[r²SCAN with semicore states] non-crystalline InGaZnO4 formed by cooling at 270 kelvin per picosecond, Ga atom (bonded to 4 O at 1.82 to 1.91 Å), defect-free, melt-quenched sample 8 (remark: such values missed their lab check; a learned potential made the glass): quadrupole coupling C_Q of ⁷¹Ga = -22.1 MHz